Calculated properties

| formula | space group | system | theory | remark | result |
|---|---|---|---|---|---|
| cubic CoSi | P2_13 | Cl diffusing interstitially, Cl2 pressure of 1 bar, dilute limit assumed, compound phases excluded | RPBE + harmonic transition-state theory on rescaled r2SCAN geometries and vibrations | not checked against measurements; the small cell strains the interstitial, raising its energy; the small cell strains the saddle, raising its energy; one saddle of the network is mostly a move of host atoms, with an assumed prefactor; an unconverged hop may be higher; a lower path may have been missed | log10 of the permeability in atoms/(m s) (100 °C) -105.1; log10 of the permeability in atoms/(m s) (400 °C) -50.9; log10 of the permeability in atoms/(m s) (800 °C) -25.8 |
| hydroxylated rutile SnO2(110), 4.7 OH_t and 4.7 OH_b per nm² | - | C atom (in C2H6GaO; bonded to 2 H, C and Ga) of the adsorbed product of the step O-GaEt2* + H2O → O-GaEt(OH)* + C2H6 (earlier: GaEt3 binds at O-H and loses Et as C2H6), θ = 0.78 nm⁻² | r2SCAN ΔSCF on r2SCAN+rVV10 geometries | its lab check passed, but had no case like this; the product may have lower forms | core-level C 1s binding energy (from the vacuum level of the adsorbate-free surface, calibrated to one measured line) 289.28 eV |
| the aqueous cleavage of the Ge-Ge bond of GeH(GeH3)(OH)-GeH3 (a cluster model of germanium) by acid hydrolysis with H3O⁺ | - | 3 further explicit waters, etchant at 1 mol/L, direct path with no adduct | ωB97M-V/C-PCM//B3LYP-D4 | this method missed its lab check; probably too high, as the hydronium must stay beside the bond; ωB97M-V's barriers for Ge and SiGe are far above those from measured etch rates | Gibbs energy barrier at 25 °C (largest rise from the reactants or any minimum reached first) 188.2 kJ/mol; log10 of the Eyring rate per bond in s⁻¹ (25 °C, 1 mol/L of etchant) -20.2 |
| clean C54-TiSi2(001) | - | Hf atom (bonded to H, 3 N and C, and to 2 Si of the surface) of intact adsorbed HfCp(NMe2)3, θ = 0.64 nm⁻² | RPBE ΔSCF on r2SCAN+rVV10 geometries | its lab check passed, but had no case like this; the thin slab distorts; the surface is metastable, as it has a lower form; partly dissociated, with a bond stretched by over 18%; its calibration, in a metal, may not carry over; at best metastable, as a reacted form is lower; less sure for a transition metal in a compound | core-level Hf 4f7/2 binding energy (from the Fermi level, calibrated to one measured line) 15.17 eV |
| Si dangling bond (backed by three O) with P in place of the Si near the interface of SiO2 on Si0.5Ge0.5(001) strained to Si | - | 3.2 Å from interface 2 on the amorphous SiO2 side | HSE06 | one site in one model; shallow levels aren't counted | stable charge across the gap of Si0.5Ge0.5 0.00 e |
| Ag diffusion along the Σ11 symmetric tilt grain boundary of fcc Ir with boundary plane (113) and tilt axis [1-10] | - | - | RPBE | the same calculation in r2SCAN missed its lab check | migration barrier of the pair of substitutional Ag and a vacancy on Ir sites (along [1-10]) 1.66 eV; migration barrier of the pair of substitutional Ag and a vacancy on Ir sites (along [33-2]) 2.57 eV |
| H-capped Ge(111) (every first-layer Ge bearing a single H) | - | ordered monolayer of the alkene C12H7F17 (Ge-H* + R-CH=CH2 → Ge-CH2CH2R*, R = 1H,1H,2H,2H-perfluorodecyl), molecules packed at 3.61 per nm², 2 to a cell | optB88-vdW on rev-vdW-DF2 geometries | this kind of calculation missed its lab check; such changes were mostly too negative | change in work function on coating (the step in the vacuum level, with no band bending) 0.98 eV |
| amorphous gallium zinc oxide with an atomic Ga:Zn ratio of 5:1 | - | O atom (neighbours Ga at 1.80 Å (which has 3 O), Ga at 1.91 Å (5 O), Ga at 1.95 Å (5 O); 3.27 Å from the defect) at an O vacancy holding one H (charge 0; as H on metal; the missing O was bonded to 2 Ga and 1 Zn; nearest metals Ga at 1.6 Å, Ga at 1.9 Å, Zn at 2.3 Å, Ga at 3.0 Å and Ga at 3.3 Å) | LAK on r2SCAN geometries | not checked against measurements; a learned potential made the glass; this form is never the stable one in HSE06 | isotropic ¹⁷O hyperfine coupling -45.4 MHz; principal ¹⁷O hyperfine value (smallest in size) -35.1 MHz; principal ¹⁷O hyperfine value (middle in size) -35.4 MHz; principal ¹⁷O hyperfine value (largest in size) -65.7 MHz |
| cubic In2O3 | - | H(i)–C(O) pair, μ_tot(q = +3) = 0 μB, μ_tot(q = +2) = 1 μB, q = +3 in a metastable atomic configuration | HISS | it has rearranged away from the named sites; one charge is never the lowest (negative U); the host also self-traps holes; such values missed their lab check | vertical emission energy if radiative (hole capture at charge +2) 0.45 eV; vertical photoionization energy (hole release from charge +3) 3.26 eV |
| clean Si(100)-p(2×2) with buckled dimers | - | N atom (bonded to 2 C and Ta) of intact adsorbed Ta(NtBu)(NEt2)3, θ = 0.42 nm⁻² | PBEsol ΔSCF on r2SCAN+rVV10 geometries | its lab check passed, but had no case like this; at best metastable, as a reacted form is lower | core-level N 1s binding energy (from the vacuum level of the adsorbate-free surface, calibrated to one measured line) 403.49 eV |
| the reaction Mo(HCl)(NH2)Cl4* → Mo(NH2)Cl4* + HCl* on Mo/N-terminated β-Mo2N(001) | - | - | RPBE//rev-vdW-DF2 | this method puts whole depositions too far uphill | reaction energy (each species adsorbed separately) -1.88 eV |
| HfZrO4 | Pc | N on O's site next to N on O's site, polar orthorhombic phase, Hf and Zr in alternate (001) planes, charge -1, spin 1/2, on the O site with 2 Hf and 1 Zr at a mean 2.11 Å and the O site with 2 Hf and 2 Zr at a mean 2.19 Å, about C1 symmetry, nucleus: O with 2 Hf at 2.04 to 2.16 Å and 1 Zr at 2.15 Å, 2.68 Å from the atom with the most spin | HSE06 | this charge is never the stable one | isotropic ¹⁷O hyperfine coupling a -14.2 MHz; axial ¹⁷O hyperfine coupling b (A∥ = a + 2b) -7.07 MHz; quadrupole coupling eQVzz/h of ¹⁷O 1.71 MHz; field-gradient asymmetry η 0.41; net spin on the atom (in its Voronoi cell) 0.041 electrons; net s spin on the atom (in its PAW sphere) 0.002 electrons |
| zinc blende CdTe | F-43m | Te(i), charge +2, atom: Te with 3 Te at 2.80 to 3.04 Å and 3 Cd at 3.14 to 3.28 Å, part of the defect | r2SCAN | metastable, as the same atoms form a lower defect | Bader charge of Te (ground state) 0.00 e |
| Y-doped rocksalt ZnO with Y on 4.17% of cation sites and charge-compensating cation vacancies on 2.08% | - | no applied stress, one SQS realization with cell contents Zn45Y2O48 | PBEsol | the same calculation in r2SCAN+rVV10 missed its lab check | energy relative to the wurtzite phase 178.1 meV per formula unit |
| alpha-Al2O3 | R-3c | Zn(Al)–C(O) pair, charge +2, spin 1/2, about C1 symmetry, nucleus: Zn with 3 O at 1.85 to 2.13 Å and 1 C at 2.11 Å, part of the defect, 2.11 Å from the atom with the most spin | HSE06 | the isotropic part lacks core polarization | principal ⁶⁷Zn hyperfine value (smallest in size) 42.2 MHz; principal ⁶⁷Zn hyperfine value (middle in size) 44.1 MHz; principal ⁶⁷Zn hyperfine value (largest in size) 57.8 MHz |
| aminated m-HfO2(001) with 3.8 bridging NH2/nm² and 3.8 bridging OH/nm² | - | surface N atom (bonded to 2 H, O and Hf; donating an H bond to O; 0.1 Å above the adsorbate-free surface's top heavy atom) beside reacted XeF2 (split into Xe (with no bond to the surface) and 2 × F (on Hf)), θ = 0.95 nm⁻² | HSE06 ΔSCF on r2SCAN+rVV10 geometries | its lab check passed, but had no case like this; the surface is metastable, as it has a lower form; other products may be lower; less sure, as electrons probably drifted into a level that the hole pulls down | core-level N 1s binding energy (from the vacuum level of the adsorbate-free surface, calibrated to one measured line) 406.28 eV |
| bare tetragonal SrTiO3(001), TiO2-ended | - | ordered monolayer of the thiol C12H26S (R-SH → RS* + H*, R = dodecyl, H* on a surface anion), molecules packed at 3.3 per nm², 1 to a cell | optB88-vdW on rev-vdW-DF2 geometries | not checked against measurements | reaction energy per molecule (from the uncoated surface and the gas, negative if favourable) -2.36 eV |
| ligand-transfer intermediate in the gas-phase reaction HfI4 + TiCl4 → HfClI3 + TiCl3I | - | spin singlet, original and newly formed bonds coexisting | ωB97X-D3(BJ) | - | Ti-I distance (bond that the reaction forms) 2.70 Å; Ti-I Mayer bond order (bond that the reaction forms) 0.81 |
| 4H-SiC (P63mc) with V on 2.78% of the C sites (1.3×10²¹ cm⁻³) | - | periodic array of neutral dopants, site beside 4 Si (hexagonal), at the undoped r2SCAN lattice, site symmetry m, no spin-orbit coupling | r2SCAN | not checked against measurements; another form is close in energy, and other methods may prefer it | shift of the valence band edge on doping (aligned at the host's cores) -0.124 eV; spectral weight kept by the valence band edge 82 %; share of the valence band edge on V 0.9 %; spin splitting of the valence band edge (minority minus majority) 0.009 eV; shift of the conduction band edge on doping (aligned at the host's cores) -0.052 eV; spectral weight kept by the conduction band edge 83 % |
| gaseous Sc(SiMe3)Cl2 | - | name: dichloro(trimethylsilyl)scandium | binary-encounter-Bethe (BEB) theory on G0W0 levels//ωB97X-D3(BJ) | not checked against measurements | total electron-impact ionization cross section at 10 eV 0.374 Å²; total electron-impact ionization cross section at 12 eV 1.11 Å²; total electron-impact ionization cross section at 15 eV 4.33 Å²; total electron-impact ionization cross section at 20 eV 10.4 Å²; total electron-impact ionization cross section at 30 eV 18.1 Å²; total electron-impact ionization cross section at 50 eV 23.7 Å² |
| transition state of the gas-phase abstraction Mo((CH3)3CN)2Cl2 + H → Mo(CH3C(CH2)(CH3)N)((CH3)3CN)Cl2 + H2 | - | doublet PES | ωB97X-D3(BJ) | - | C-H distance (breaking bond) 1.41 Å; C-H Mayer bond order (breaking bond) 0.42; H-H distance (forming bond) 0.92 Å; H-H Mayer bond order (forming bond) 0.57 |
| zinc-blende InAs | F-43m | Bi on As's site, neutral, 1e20 defects/cm³ | PBEsol (partly with r2SCAN force constants) + T-matrix and Boltzmann transport | the same calculation in r2SCAN missed its lab check; the host's gap nearly or wholly closes in this functional | lattice thermal conductivity at 300 K (with only the defect's mass change) 13.8 W/(m K); lattice thermal conductivity at 300 K (with only the defect's force-constant change) 16.6 W/(m K) |
| amorphous indium gallium oxide with an atomic In:Ga ratio of 1:1 | - | O atom (bonded to 2 In and 1 Ga; 3.64 Å from the defect) at an O vacancy with one H 3.2 Å away (charge -1; as H on metal; the missing O was bonded to 3 In and 1 Ga; the metals nearest to the vacant site are Ga at 1.7 Å, In at 1.8 Å, In at 2.5 Å, Ga at 3.6 Å and Ga at 3.7 Å) | r2SCAN | such values missed their lab check; a learned potential made the glass; metals trap two of the electrons, and in HSE06 such forms are almost never as stable as charge +1 | quadrupole coupling C_Q of ¹⁷O 5.13 MHz; field-gradient asymmetry η 0.57 |
| amorphous indium gallium oxide with an atomic In:Ga ratio of 1:5 | - | O atom (bonded to 3 Ga; 3.87 Å from the defect) at interstitial H (charge +1; as a hydroxyl; nearest metals Ga at 2.5 Å, Ga at 2.6 Å, In at 2.7 Å, Ga at 3.2 Å and Ga at 3.4 Å) | LAK on r2SCAN geometries | such values missed their lab check; a learned potential made the glass; includes a lasting rearrangement of the glass | quadrupole coupling C_Q of ¹⁷O 6.04 MHz |